Computed values

Q: What does HSE06 give for a Ge dangling bond (backed by two Si and one Ge) with P in place of the Ge near the interface of SiO2 on relaxed Si0.25Ge0.75(001) (1.4 Å into the Si0.25Ge0.75 from interface 1) (remark: one site in one model; not checked against measurements)?
A: The passivation reaction energy (negative if exothermic) exchanging atoms with black P and Ge (Fermi level at mid-gap of Si0.25Ge0.75) is -1.06 eV.

Q: What does HISS give for the Ge3≡Ge• center with its central Ge replaced by P near the interface between GeO2 and Ge(001) (1.4 Å into the Ge from interface 2) (remark: one site in one model; not checked against measurements)?
A: The passivation reaction energy (negative if exothermic) exchanging atoms with black P and Ge (Fermi level at mid-gap of Ge) is -0.43 eV.